[PET-OMat-S (machine-learned potential)] NiCo2RuSi8 (Cmmm): shear modulus (VRH average) = 42.96 GPa, VRH-averaged elastic modulus E = 118.2 GPa, Hill-averaged Poisson ratio = 0.376, polycrystalline longitudinal elastic wave velocity v_l = 6.505 km s⁻¹, polycrystalline shear wave velocity = 2.901 km s⁻¹, elastic-constant Debye temperature T_D = 408.1 K
[PBE] MnLi6Cl8 (Fm-3m): shear modulus (VRH average) = 16.19 GPa, VRH-averaged elastic modulus E = 40.56 GPa, single-crystal elastic constant C11 = 42.94 GPa, single-crystal elastic constant C12 = 19.53 GPa, single-crystal elastic constant C44 = 20.12 GPa, largest normal-mode wavenumber at the simulation cell's Brillouin-zone center = 380.4 1/cm
[Stillinger-Weber (force field)] Cd2SeS (P-4m2): shear modulus (VRH average) = 35.94 GPa, VRH-averaged elastic modulus E = 89.15 GPa, energy of mixing ΔE_mix (reference states: CdS and CdSe, both in space group F-43m) = 5.056 meV per atom
[PBEsol] Co3IrSi4 (R3): shear modulus (VRH average) = 106.7 GPa, VRH-averaged elastic modulus E = 279.8 GPa, single-crystal elastic constant C11 = 382.1 GPa, single-crystal elastic constant C12 = 174.5 GPa, single-crystal elastic constant C13 = 172.4 GPa
[SevenNet-l3i5+D3(BJ) (machine-learned potential)] ScInO3 (R-3): shear modulus (VRH average) = 66.59 GPa, VRH-averaged elastic modulus E = 176.2 GPa, single-crystal elastic constant C11 = 276.1 GPa, single-crystal elastic constant C12 = 145.2 GPa, single-crystal elastic constant C13 = 113.3 GPa, single-crystal elastic constant C33 = 217.2 GPa
[SevenNet-0+D3(BJ) (machine-learned potential)] ScYGeSiO7 (P1): shear modulus (VRH average) = 49.48 GPa, VRH-averaged elastic modulus E = 131.4 GPa, largest normal-mode wavenumber at the simulation cell's Brillouin-zone center = 941.0 1/cm, energy of mixing ΔE_mix (reference states: Y2GeSiO7 and Sc2GeSiO7, both in space group Cm) = -5.540 meV per atom, Hill-averaged Poisson ratio = 0.328, polycrystalline longitudinal elastic wave velocity v_l = 6.866 km s⁻¹
[EAM (force field)] Co3Pd2Fe4Ni3 (P321): shear modulus (VRH average) = 45.55 GPa, VRH-averaged elastic modulus E = 124.1 GPa, largest normal-mode wavenumber at the simulation cell's Brillouin-zone center = 276.8 1/cm, energy of mixing ΔE_mix (reference states: NiFe2Co and NiPd2Co, both in space group P-6m2) = -18.75 meV per atom
[SevenNet-0 (machine-learned potential)] Ag4I3Br (Pm-3m): shear modulus (VRH average) = 10.13 GPa, VRH-averaged elastic modulus E = 27.90 GPa, largest normal-mode wavenumber at the simulation cell's Brillouin-zone center = 85.89 1/cm, energy of mixing ΔE_mix (reference states: AgBr and AgI, both in space group Fm-3m) = -1.314 meV per atom, Hill-averaged Poisson ratio = 0.378, polycrystalline longitudinal elastic wave velocity v_l = 2.804 km s⁻¹